Simulation summary

According to r²SCAN+rVV10, orthorhombic ruthenium diboride has a net magnetization of 0.00 μB/atom.
At the DFT (PBE) level, triclinic Cd2Cs10O7 (P-1, #2) shows an enthalpy of formation of -1.04 eV atom⁻¹.
At the DFT (PBEsol) level, +0.5%-strained Si(111) with a mixed 2:1 H/I termination (remark: counted from the hydrogen-terminated face) shows an induced surface stress of 0.0989 N/m.
At the r2SCAN meta-GGA level, CsRbZnO2 (Ima2) shows a D_calc of 5.06 g/cm^3, a decomposition energy (negative if stable) of 22 meV/atom and an atomization energy per atom of 3.13 eV atom⁻¹.
At the VASP (PBE+U) level, Sr incorporated in a 10-nanometer Ga20In16N36 film shows a trap level above the valence band edge of 0.7507 eV, a log10(τ_SRH) of -7.25 s and an IQE at J = 1000 A/cm² of 45.4 %.
At the DFT (PBEsol) level, Hf in Rh at 770 °C and −1.4 GPa (remark: positive pressure is hydrostatic tension) shows a migration barrier for solute–vacancy exchange of 1.04 eV and an attempt frequency ν0 of 2.86 THz.
At the r²SCAN with independent particles and HSE06's gap, at long wavelengths level, TaBO4 (I41/amd) (gap: HSE06, wavelength: 589, thickness: 500) shows an independent-particle refractive index in the long-wavelength limit of 2.09 and a static birefringence Δn (IPA) of 0.061.
At the r2SCAN meta-GGA level, hexagonal InPt2Gd (P63/mmc, #194) shows a calculated bandgap energy of 0.00 eV.
At the r2SCAN meta-GGA level, trigonal Ti10ScAs12 (P31m, #157) shows an enthalpy of formation of -1.03 eV atom⁻¹.
According to r2SCAN meta-GGA, cubic CaLi (Pm-3m, #221) has an enthalpy of formation of 0.00 eV atom⁻¹.
According to r²SCAN+rVV10, the (100) half-Heusler BiNiY surface (NSP calculation) has a work function φ of 3.43 eV.
At the vdW-DF3-opt2 level, trigonal GaTbI (P-3m1, #164) shows a D_calc of 6.93 g/cm^3, a decomposition energy (negative if stable) of -71 meV/atom and a N(EF) of 0.23 per eV per atom.